First-principles data

According to HSE06-D3//r2SCAN+rVV10, adsorbed CHF$_3$ on alpha-cristobalite SiO$_2$(101), 4.9 single SiOH/nm² (molecular adsorbate, areal density 0.61 nm⁻²) (remark: the same calculation in r2SCAN+rVV10 missed its lab check) has an electronic adsorption energy ΔE$_{ads}$, exothermic negative of -0.28 eV.

According to harmonic transition-state theory on rev-vdW-DF2, the surface reaction SiH$_2$I$_2$(ads) → SiHI$_2$(ads) + H(ads) on Ni/Si-terminated NiSi(111) with 2.6 Si adatoms per nm² (slab cell with a surface area of 1.16 nm²) (remark: this method missed its lab check on clean surfaces' barriers; DFT didn't follow the whole path) has a log10 k$_{fwd}$ (s⁻¹) at 200 °C of 8.7, a log10 k$_{fwd}$ (s⁻¹) at 300 °C of 9.2, a log10 k$_{fwd}$ (s⁻¹) at 400 °C of 9.6, a log₁₀(k_−1/s⁻¹), reverse step, per site with θ = 1 for each reacting adsorbate, T = 300 °C of 3.2 and a base-10 logarithm of the reactive sticking coefficient at 300 °C of -2.6.